## α-trisilicon tetranitride, point defect Ca_Si, Wyckoff position 6c, coordinated by 4 N at an average distance of 1.74 Å
hybrid DFT (HSE06) results
remark: this charge state isn't settled
shortest Ca–N bond length, q = +4: 2.30 Å
calcium displacement from the lattice site in the +4 charge state: 1.94 Å
shortest Ca–N bond length, q = +2: 2.26 Å
calcium displacement from the lattice site in the +2 charge state: 2.16 Å
shortest Ca–N bond length, q = -1: 2.25 Å
calcium displacement from the lattice site in the -1 charge state: 2.01 Å